DFT results

* CsOsBr6 [R-3m], at 4 GPa: HSE06 magnetic moment per atom 0.4 μ_B/atom